Simulation summary

Formula & Symmetry & System & Method & Remark & Result \\
\hline
monoclinic Ba$_{4}$SiCl$_{4}$ & C2/m & - & PET-MAD-S 1.6 (machine-learned potential) & without LO-TO splitting & highest optical phonon frequency at Γ 244 cm-1 \\
D022 TaPd$_{3}$ & - & -0.5% (110) biaxial strain & GGA-PBEsol & - & DOS within ~0.2 eV of E$_{F}$ 0.355 states/eV per atom; average Fermi velocity 5.303 10⁵ m/s; strain energy E$_{s}$ 1.169 meV per atom; mean in-plane stress (negative in compression) -2.259 GPa \\